Calculated properties

Within r2SCAN meta-GGA, Ag₈Sc(110) surface in I4/mmm (6.1 Å film) is found to have a mean nearest-neighbour distance of 2.893 Å, a film thickness t from the outermost nuclear positions of 4.104 Å and a smallest interatomic separation of 2.882 Å.

Within HSE06 hybrid DFT, CdCu₂GeSTe₃(010) surface in Cm (4.2 Å film) is found to have a mean nearest-neighbour distance of 2.404 Å, a film thickness t from the outermost nuclear positions of 4.221 Å and a smallest interatomic separation of 2.230 Å.

LuYS₃(110) surface in Cmcm (14.3 Å film) was studied in HSE06 hybrid DFT, where its mean nearest-neighbour distance equals 2.612 Å, its film thickness t from the outermost nuclear positions equals 13.37 Å and its smallest interatomic separation equals 2.538 Å.

The (010) surface of CaZnAs in C2/m (10.5 Å film) was studied in HSE06 hybrid DFT, where its mean nearest-neighbour distance equals 2.655 Å, its film thickness t from the outermost nuclear positions equals 8.637 Å and its smallest interatomic separation equals 2.450 Å.

Bi₂Sr₂O₂Te₃(010) surface in C2/m (8.5 Å film) was studied in r2SCAN meta-GGA, where its mean nearest-neighbour distance equals 2.438 Å, its film thickness t from the outermost nuclear positions equals 6.512 Å and its smallest interatomic separation equals 2.062 Å.

The (100) surface of UBC in Cmcm (7.2 Å film) was studied in r2SCAN meta-GGA, where its mean nearest-neighbour distance equals 1.810 Å, its film thickness t from the outermost nuclear positions equals 5.204 Å and its smallest interatomic separation equals 1.579 Å.

The (11-20) surface of Ca2AuO2Br in R-3m (9.4 Å film) was studied in HSE06 hybrid DFT, where its mean nearest-neighbour distance equals 2.227 Å, its film thickness t from the outermost nuclear positions equals 8.344 Å and its smallest interatomic separation equals 1.993 Å.

Within r2SCAN meta-GGA, Al₂Cu₂Ca(100) surface in P4/nmm (4.1 Å film) is found to have a mean nearest-neighbour distance of 2.521 Å, a film thickness t from the outermost nuclear positions of 2.669 Å and a smallest interatomic separation of 2.416 Å.

Ni3Sn-type InNi₃(0001) surface (10.4 Å film) was studied in r2SCAN meta-GGA, where its mean nearest-neighbour distance equals 2.502 Å, its film thickness t from the outermost nuclear positions equals 8.803 Å and its smallest interatomic separation equals 2.441 Å.

Within DFT (PBEsol), a thin (11-20)-oriented layer of InCdSbSe (about 9 Å thick (on the ordered crystal's own axes), with As for the outermost Sb) is found to have a mean nearest-neighbour distance of 2.640 Å, a separation of the outermost nuclei along the surface normal of 7.275 Å and a shortest interatomic distance between a substituted site and the remainder of the film of 2.602 Å.

ZnSrSb₂(001) surface in Pnma (11.0 Å film) was studied in r2SCAN meta-GGA, where its mean nearest-neighbour distance equals 2.934 Å, its film thickness t from the outermost nuclear positions equals 9.278 Å and its smallest interatomic separation equals 2.588 Å.

Within r2SCAN meta-GGA, Mo₂V(001) surface in I4/mmm (18.4 Å film) is found to have a mean nearest-neighbour distance of 2.637 Å, a film thickness t from the outermost nuclear positions of 16.65 Å and a smallest interatomic separation of 2.570 Å.

A two-dimensional (2D) nanosheet of TiCl₂ in C2/m (2 layers) was studied in HSE06+D3, where its mean nearest-neighbour distance equals 2.432 Å, its separation of the outermost nuclei along the surface normal equals 9.977 Å and its mean interlayer spacing ⟨d⟩ equals 6.463 Å.

Within r2SCAN meta-GGA, In₃Mg₂(10-11) surface in R-3m (11.5 Å film) is found to have a mean nearest-neighbour distance of 2.975 Å, a film thickness t from the outermost nuclear positions of 10.37 Å and a smallest interatomic separation of 2.910 Å.

Within DFT (PBEsol), a thin (001)-oriented layer of Co₇Ti₂ (about 12 Å thick, with Ni for the outermost Co) is found to have a mean nearest-neighbour distance of 2.349 Å, a separation of the outermost nuclei along the surface normal of 9.802 Å and a shortest interatomic distance between a substituted site and the remainder of the film of 2.390 Å.

VK₂Cl₃F(010) surface in Immm (7.3 Å film) was studied in HSE06 hybrid DFT (remark: not the ground state), where its mean nearest-neighbour distance equals 2.559 Å, its film thickness t from the outermost nuclear positions equals 5.111 Å and its smallest interatomic separation equals 2.080 Å.

The (001) surface of BiMnO3 in Pnma (8.1 Å film) was studied in r2SCAN meta-GGA, where its mean nearest-neighbour distance equals 1.983 Å, its film thickness t from the outermost nuclear positions equals 7.197 Å and its smallest interatomic separation equals 1.861 Å.

2H-Ag(10-11) surface (4.4 Å film) was studied in r2SCAN meta-GGA, where its mean nearest-neighbour distance equals 2.867 Å, its film thickness t from the outermost nuclear positions equals 2.541 Å and its smallest interatomic separation equals 2.852 Å.

Within r2SCAN meta-GGA, AlCuIrHf(110) surface in F-43m (11.0 Å film) is found to have a mean nearest-neighbour distance of 2.632 Å, a film thickness t from the outermost nuclear positions of 9.042 Å and a smallest interatomic separation of 2.550 Å.

Within r2SCAN meta-GGA, ordered In₀.₆Al₀.₄P₀.₈As₀.₂(100) surface in C2 (4.5 Å film) is found to have a mean nearest-neighbour distance of 2.373 Å, a film thickness t from the outermost nuclear positions of 4.035 Å and a smallest interatomic separation of 2.328 Å.

Ni₄YAs₂(001) surface in P4₂/mnm (7.5 Å film) was studied in r2SCAN meta-GGA, where its mean nearest-neighbour distance equals 2.398 Å, its film thickness t from the outermost nuclear positions equals 5.898 Å and its smallest interatomic separation equals 2.281 Å.

Within r2SCAN meta-GGA, ordered PdGe₀.₅Si₀.₅(110) surface in P4mm (4.8 Å film) is found to have a mean nearest-neighbour distance of 2.474 Å, a film thickness t from the outermost nuclear positions of 2.570 Å and a smallest interatomic separation of 2.434 Å.

Within HSE06 hybrid DFT, the (010) surface of Cu2O3 in Fdd2 (11.9 Å film) is found to have a mean nearest-neighbour distance of 1.781 Å, a film thickness t from the outermost nuclear positions of 10.55 Å and a smallest interatomic separation of 1.740 Å.

Within HSE06 hybrid DFT, Zn₂CaRb₂S₄(010) surface in C2/m (5.9 Å film) is found to have a mean nearest-neighbour distance of 2.517 Å, a film thickness t from the outermost nuclear positions of 4.220 Å and a smallest interatomic separation of 2.127 Å.

AlGa₂Co₃(110) surface in P4/mmm (8.0 Å film) was studied in r2SCAN meta-GGA, where its mean nearest-neighbour distance equals 2.413 Å, its film thickness t from the outermost nuclear positions equals 6.413 Å and its smallest interatomic separation equals 2.366 Å.

Bi₂Ca₂Sr₂S(100) surface in I4/mmm (7.8 Å film) was studied in r2SCAN meta-GGA, where its mean nearest-neighbour distance equals 2.949 Å, its film thickness t from the outermost nuclear positions equals 5.670 Å and its smallest interatomic separation equals 2.613 Å.

The (100) surface of Ni6SbTe2 in I4mm (3.8 Å film) was studied in r2SCAN meta-GGA, where its mean nearest-neighbour distance equals 2.419 Å, its film thickness t from the outermost nuclear positions equals 3.268 Å and its smallest interatomic separation equals 2.300 Å.

ZnCo₂Sc₂(100) surface in Immm (11.8 Å film) was studied in r2SCAN meta-GGA, where its mean nearest-neighbour distance equals 2.408 Å, its film thickness t from the outermost nuclear positions equals 9.902 Å and its smallest interatomic separation equals 2.182 Å.

Tl₂PdF₆(110) surface in Fm-3m (9.0 Å film) was studied in HSE06 hybrid DFT, where its mean nearest-neighbour distance equals 2.133 Å, its film thickness t from the outermost nuclear positions equals 8.544 Å and its smallest interatomic separation equals 1.896 Å.

Ge₃Se₄(010) surface in C2/m (3.7 Å film) was studied in r2SCAN meta-GGA, where its mean nearest-neighbour distance equals 2.470 Å, its film thickness t from the outermost nuclear positions equals 2.939 Å and its smallest interatomic separation equals 2.444 Å.

Within r2SCAN meta-GGA, CuCo₂Ti₂(101) surface in P4/mbm (10.5 Å film) is found to have a mean nearest-neighbour distance of 2.366 Å, a film thickness t from the outermost nuclear positions of 9.840 Å and a smallest interatomic separation of 2.197 Å.

Al₆Au₂Pd(001) surface in Immm (12.6 Å film) was studied in r2SCAN meta-GGA, where its mean nearest-neighbour distance equals 2.542 Å, its film thickness t from the outermost nuclear positions equals 10.40 Å and its smallest interatomic separation equals 2.503 Å.